Simulation summary

SrLaNi2Sb2 [P-3m1]
functional: r2SCAN+rVV10
density of states within about 0.2 eV of the Fermi level: 0.532 states/eV per atom

HfInZn [P6₃/mmc]
functional: DFT (r2SCAN)
density of states within about 0.2 eV of the Fermi level: 0.346 states/eV per atom
Drude plasma energy (mean over directions): 3.915 eV
Drude plasma energy (in the basal plane): 2.711 eV
Drude plasma energy (along c): 5.594 eV
resistivity times mean free path, ρλ (mean over directions): 20.84 10⁻¹⁶ Ω m²
resistivity times mean free path, ρλ (in the basal plane): 39.08 10⁻¹⁶ Ω m²

AgCu₄Pt₄Ti [Pmmm], -1.5% equibiaxial strain in (100)
functional: DFT (PBEsol)
density of states within about 0.2 eV of the Fermi level: 0.499 states/eV per atom
energy relative to the unstrained cell: 5.484 meV/atom
mean in-plane stress, positive in tension: -4.219 GPa

Sr2CuN2 [I4/mmm]
functional: DFT (r2SCAN)
density of states within about 0.2 eV of the Fermi level: 0.768 states/eV per atom
Drude plasma energy (mean over directions): 2.535 eV
Drude plasma energy (in the basal plane): 2.802 eV
Drude plasma energy (along c): 1.889 eV
resistivity times mean free path, ρλ (mean over directions): 19.36 10⁻¹⁶ Ω m²
resistivity times mean free path, ρλ (in the basal plane): 16.84 10⁻¹⁶ Ω m²

Mg₃ScY₂ [P4/mmm]
functional: hybrid DFT (HSE06)
density of states within about 0.2 eV of the Fermi level: 0.901 states/eV per atom
shear modulus (Hill average): 29.47 GPa
Young's modulus (Hill average): 72.96 GPa
elastic constant C11: 64.04 GPa
elastic constant C12: 36.01 GPa
elastic constant C13: 38.53 GPa

CuNi₂PdSc₄ [R3̄m]
functional: DFT (LDA)
density of states within about 0.2 eV of the Fermi level: 0.682 states/eV per atom

Ag₂PdSn [Amm2], in the Ag₂InSn lattice
functional: hybrid DFT (HSE06)
density of states within about 0.2 eV of the Fermi level: 0.260 states/eV per atom
mean Fermi velocity: 7.449 10⁵ m/s

WMoIrCo [Pmmm]
functional: hybrid DFT (HSE06)
density of states within about 0.2 eV of the Fermi level: 0.374 states/eV per atom
mean Fermi velocity: 8.086 10⁵ m/s

Ga₆RhSr [P4/mmm]
functional: DFT (PBEsol)
density of states within about 0.2 eV of the Fermi level: 0.320 states/eV per atom

InSc₂Zn [P4/mmm], +4.5% [100]/[001] shear strain
functional: hybrid DFT (HSE06)
density of states within about 0.2 eV of the Fermi level: 0.501 states/eV per atom
mean Fermi velocity: 4.196 10⁵ m/s
energy relative to the unstrained cell: 10.29 meV/atom
shear stress: 3.546 GPa

CaPdAuZn [R3m]
functional: hybrid DFT (HSE06)
density of states within about 0.2 eV of the Fermi level: 0.309 states/eV per atom
mean Fermi velocity: 9.637 10⁵ m/s

CTiV [Cmmm]
functional: r2SCAN-L
density of states within about 0.2 eV of the Fermi level: 0.572 states/eV per atom